First-principles data

Compound, Space group, Case, Method, Result
monoclinic Cd2GeO4, C2/m, -, r2SCAN meta-GGA, lowest optical phonon at the zone centre (negative if imaginary) 74.50 cm⁻¹
tetragonal Al4NPSbAs, I-4, -, r2SCAN meta-GGA, lowest optical phonon at the zone centre (negative if imaginary) 115.7 cm⁻¹
hexagonal SnO, P63mc, -, r²SCAN+rVV10, lowest optical phonon at the zone centre (negative if imaginary) 46.15 cm⁻¹
L12-ordered Fe3Pt, -, "(110) plane strained biaxially by +2.4%, remaining dimensions unchanged", DFT (PBEsol), lowest optical phonon at the zone centre (negative if imaginary) 123.3 cm⁻¹
rhombohedral La2AsTe, R-3m, "biaxial ε∥ = -0.5%, (11-20) plane", r2SCAN meta-GGA, lowest optical phonon at the zone centre (negative if imaginary) 97.93 cm⁻¹
Cs2InCl5, I4mm, -, PET-OMAD-S (machine-learned potential), lowest optical phonon at the zone centre (negative if imaginary) 25.72 cm⁻¹
PtAl5, I4/mcm, -, DFT (PBEsol), lowest optical phonon at the zone centre (negative if imaginary) 107.5 cm⁻¹; resistivity from phonons at 300 K (in the basal plane) 29.21 μΩ cm; resistivity from phonons at 300 K (along c) 8.040 μΩ cm; electron-phonon coupling constant λ 0.249; electrons' mean free path at 300 K 14.91 nm
rhombohedral MgHg3ZnTe5, R3m, at 3 GPa, r2SCAN meta-GGA, lowest optical phonon at the zone centre (negative if imaginary) 12.00 cm⁻¹
Th4N4BrF3, I4mm, -, PET-MAD-S 1.6 (machine-learned potential), lowest optical phonon at the zone centre (negative if imaginary) -103.2 cm⁻¹
trigonal BaCu2GeS4, P3121, at 3 GPa, DFT (PBEsol), lowest optical phonon at the zone centre (negative if imaginary) 47.46 cm⁻¹
L12 ZrRh3, -, -, DFT (PBEsol), lowest optical phonon at the zone centre (negative if imaginary) 158.0 cm⁻¹
tetragonal HfIn2Al, I-4m2, -, SevenNet-0 (machine-learned potential), lowest optical phonon at the zone centre (negative if imaginary) 60.57 cm⁻¹